When an intermediate complex in the ligand exchange TaF5 + AlH3 → TaHF4 + AlH2F in the gas phase (singlet, with both the reactant and the product bonds) is calculated with ωB97X-D3(BJ), the r(Al–F) for the bond made in the reaction is 1.82 Å and the Al-F MBO (bond formed on reaction) is 0.57.
We ran ωB97X-D3(BJ) on the post-reaction complex of the ligand exchange PtF6 + AlH(CH3)2 → PtHF5 + Al(CH3)2F in the gas phase (on the triplet surface) and found that its r(Al–F) for the bond made in the reaction is 1.65 Å and its Al-F MBO (bond formed on reaction) is 1.12.
We ran ωB97X-D3(BJ) on the product complex of the gas-phase ligand exchange HfF4 + Al(CH3)2Cl → HfClF3 + Al(CH3)2F (singlet) and found that its r(Al–F) for the bond made in the reaction is 1.83 Å and its Al-F MBO (bond formed on reaction) is 0.55.
We ran ωB97X-D3(BJ) on an intermediate of the gas-phase ligand exchange SiF4 + Al(CH3)2Cl → SiClF3 + Al(CH3)2F (singlet, with both the old and the new bonds) and found that its r(Al–F) for the bond made in the reaction is 1.79 Å and its Al-F MBO (bond formed on reaction) is 0.63.
When the product complex of the gas-phase ligand exchange AlF3 + SiH2Cl2 → AlClF2 + SiH2ClF (singlet) is calculated with ωB97X-D3(BJ), the Al–F distance (bond broken in the reaction) is 1.92 Å, the Al-F MBO (bond broken on reaction) is 0.43, the Si–Cl distance (bond broken in the reaction) is 4.39 Å, the Si-Cl MBO (bond broken on reaction) is 0.00, the r(Al–Cl) for the bond made in the reaction is 2.08 Å and the Al-Cl MBO (bond formed on reaction) is 1.21.
When the post-reaction complex of the ligand exchange HfF4 + Al(C2H5)3 → Hf(C2H5)F3 + Al(C2H5)2F in the gas phase (total electron spin 0) is calculated with ωB97X-D3(BJ), the r(Al–F) for the bond made in the reaction is 1.82 Å and the Al-F MBO (bond formed on reaction) is 0.58.
We ran ωB97X-D3(BJ) on gaseous AlF(OH)2⁺ (doublet, cation of: fluorodihydroxoaluminium) and found that its r(Al-F) is 1.603 Å, its Al–O distance (center to ligand) is 1.722 Å, its F–Al–O interatomic angle is 138 ° and its θ_O-Al-O is 84 °.
When the transition state of the gas-phase protolysis AlF3 + H2O2 → Al(OOH)F2 + HF (singlet path) is calculated with ωB97X-D3(BJ), the Al-F distance (breaking bond) is 2.00 Å, the Al-F Mayer bond order (breaking bond) is 0.40, the H-O distance (breaking bond) is 1.97 Å, the H-O Mayer bond order (breaking bond) is 0.04, the r_Al–O (forming bond) is 1.76 Å and the Al–O Mayer bond order (forming bond) is 1.04.
When the second transition state in the aqueous cleavage of the Al-F bond of [AlF(H2O)4-F]⁺ by F⁻ (3 further explicit waters, etchant at 1 mol/L, a path on which the metal first binds the new group; at this point: Al-F breaks) is calculated with B3LYP-D4/C-PCM, the Al-F bond distance (bond to the leaving group) is 2.791 Å and the magnitude of the imaginary vibrational frequency is 106 cm^-1.
We ran PBE0-D3(BJ) on gaseous AlH2F and found that its center-to-ligand Al-F distance is 1.65 Å, its center-to-ligand Al-H distance is 1.574 Å, its central-atom Al partial charge, IAO scheme is 1.11 e and its net Bader charge on the Al center is 2.33 e.
When an intermediate complex in the ligand exchange TiF4 + AlH(CH3)2 → TiHF3 + Al(CH3)2F in the gas phase (singlet, with both the reactant and the product bonds) is calculated with ωB97X-D3(BJ), the r(Al–F) for the bond made in the reaction is 1.80 Å and the Al-F MBO (bond formed on reaction) is 0.60.
We ran ωB97X-D3(BJ) on the transition state for the gas-phase ligand-exchange reaction MoOF4 + AlH3 → MoH(O)F3 + AlH2F (2-step reaction in the singlet state, step 2) and found that its r(Al–F) for the bond made in the reaction is 1.72 Å and its Al-F MBO (bond formed on reaction) is 0.79.
When the transition state for the gas-phase ligand-exchange reaction IrF6 + AlCl3 → IrClF5 + AlCl2F (quartet path) is calculated with ωB97X-D3(BJ), the r_Al–F (forming bond) is 1.67 Å and the Al–F Mayer bond order (forming bond) is 1.03.
When the pre-reactive complex of the abstraction AlF3 + SiH3 → AlF2 + SiH3F in the gas phase (doublet state) is calculated with ωB97X-D3(BJ), the Al–F distance (bond broken in the reaction) is 1.65 Å, the Al-F MBO (bond broken on reaction) is 1.09, the r(Si–F) for the bond made in the reaction is 3.37 Å and the Si-F MBO (bond formed on reaction) is 0.00.
We ran ωB97X-D3(BJ) on an intermediate of the gas-phase ligand exchange ZrF4 + AlI3 → ZrF3I + AlFI2 (singlet, with both the old and the new bonds, off the path) and found that its r(Al–F) for the bond made in the reaction is 1.75 Å and its Al-F MBO (bond formed on reaction) is 0.75.
We ran ωB97X-D3(BJ) on the pre-reactive complex for gas-phase ligand exchange between MoO2F2 and Al(CH3)3 to form MoO2(CH3)F and Al(CH3)2F (total electron spin 0) and found that its r(Al–F) for the bond made in the reaction is 3.50 Å and its Al-F MBO (bond formed on reaction) is 0.00.
When the pre-reactive complex for gas-phase ligand exchange between MoF6 and AlCl3 to form MoClF5 and AlCl2F (total electron spin 0) is calculated with ωB97X-D3(BJ), the r(Al–F) for the bond made in the reaction is 1.94 Å and the Al-F MBO (bond formed on reaction) is 0.36.
When aqueous AlF2(H2O)3-F (before any attack on the bond shown by the dash) is calculated with B3LYP-D4/C-PCM, the Al-F bond distance (bond to the leaving group) is 1.755 Å.
We ran PBE0-D3(BJ) on gaseous AlF3(py) (py: pyridine) and found that its d(Al-F), centre to ligand is 1.657 Å, its d(Al-N), centre to ligand is 1.969 Å, its intrinsic atomic orbital partial charge on the central aluminum is 1.62 e and its net Bader charge on the Al center is 2.57 e.
When gaseous AlF2 (name: aluminium difluoride) is calculated with ωB97X-D3(BJ), the Al–F distance (center to ligand) is 1.653 Å and the θ_F-Al-F is 119 °.
When an intermediate complex in the ligand exchange AlF3 + Al(CH3)2Cl → AlClF2 + Al(CH3)2F in the gas phase (singlet, with both the reactant and the product bonds) is calculated with ωB97X-D3(BJ), the r(Al–F) for the bond made in the reaction is 1.85 Å and the Al-F MBO (bond formed on reaction) is 0.52.
We ran ωB97X-D3(BJ) on AlF3 + HCOOH → Al(HCOO)F2 + HF (gas-phase protonolysis) and found that its Al–F interatomic distance for the bond that reacts in the first reactant is 1.64 Å, its Mayer bond order of the reacting Al-F bond in the first reactant is 1.15, its Hirshfeld charge of Al in the first reactant is 0.86 e, its d(H–O) of the reacting bond in the second reactant is 0.97 Å and its Mayer's bond order for the reacting hydrogen-oxygen bond in the second-listed reactant is 0.95.
We ran ωB97X-V on an intermediate complex in the ligand exchange MoOF4 + Al(CH3)3 → MoO(CH3)F3 + Al(CH3)2F in the gas phase (singlet, with both the reactant and the product bonds) and found that its r(Al–F) for the bond made in the reaction is 1.84 Å and its Al-F MBO (bond formed on reaction) is 0.49.
When the vapor-phase ligand metathesis of AlF3 with SiCl4 giving AlClF2 and SiCl3F is calculated with ωB97X-D3(BJ), the Al–F interatomic distance for the bond that reacts in the first reactant is 1.64 Å, the Mayer bond order of the reacting Al-F bond in the first reactant is 1.15, the Hirshfeld charge of Al in the first reactant is 0.86 e, the d(Si–Cl) of the reacting bond in the second reactant is 2.02 Å, the Mayer's bond order for the reacting silicon-chlorine bond in the second-listed reactant is 1.25 and the silicon partial charge in reactant 2 (Hirshfeld scheme) is 0.34 e.
When an intermediate of the gas-phase ligand exchange AlF3 + AlH3 → AlHF2 + AlH2F (singlet, with both the old and the new bonds) is calculated with ωB97X-D3(BJ), the r(Al–F) for the bond made in the reaction is 1.85 Å and the Al-F MBO (bond formed on reaction) is 0.54.
We ran ωB97X-D3(BJ) on the transition state for the gas-phase ligand-exchange reaction RhF6 + Al(CH3)3 → Rh(CH3)F5 + Al(CH3)2F (quartet path, step 2 of 2) and found that its r(Al–F) for the bond made in the reaction is 1.78 Å and its Al-F MBO (bond formed on reaction) is 0.61.
When the post-reaction complex of the ligand exchange AlF3 + AlH3 → AlHF2 + AlH2F in the gas phase (total electron spin 0) is calculated with ωB97X-D3(BJ), the r(Al–F) for the bond made in the reaction is 1.84 Å and the Al-F MBO (bond formed on reaction) is 0.56.
When the post-reaction complex of the ligand exchange WF6 + Al(CH3)3 → W(CH3)F5 + Al(CH3)2F in the gas phase (total electron spin 0) is calculated with ωB97X-D3(BJ), the r(Al–F) for the bond made in the reaction is 1.83 Å and the Al-F MBO (bond formed on reaction) is 0.57.
We ran ωB97X-D3(BJ) on an intermediate of the gas-phase ligand exchange WF6 + Al(N(CH3)2)3 → W(N(CH3)2)F5 + Al(N(CH3)2)2F (singlet, with both the reactant and the product bonds) and found that its r(Al–F) for the bond made in the reaction is 1.79 Å and its Al-F MBO (bond formed on reaction) is 0.61.
When the product complex of the gas-phase ligand exchange HfF4 + Al(CH3)3 → Hf(CH3)F3 + Al(CH3)2F (singlet) is calculated with ωB97X-D3(BJ), the r(Al–F) for the bond made in the reaction is 1.83 Å and the Al-F MBO (bond formed on reaction) is 0.56.
When the gas-phase ligand exchange AlF3 + Al(CH3)3 → Al(CH3)F2 + Al(CH3)2F is calculated with ωB97X-D3(BJ), the Al–F interatomic distance for the bond that reacts in the first reactant is 1.64 Å, the Mayer bond order of the reacting Al-F bond in the first reactant is 1.15, the Hirshfeld charge of Al in the first reactant is 0.86 e, the d(Al–C) of the reacting bond in the second reactant is 1.96 Å, the Mayer's bond order for the reacting aluminum-carbon bond in the second-listed reactant is 1.05 and the aluminum partial charge in reactant 2 (Hirshfeld scheme) is 0.59 e.
When the pre-reactive complex for gas-phase ligand exchange between WOF4 and Al(CH3)3 to form WO(CH3)F3 and Al(CH3)2F (total electron spin 0) is calculated with ωB97X-D3(BJ), the r(Al–F) for the bond made in the reaction is 3.72 Å and the Al-F MBO (bond formed on reaction) is 0.00.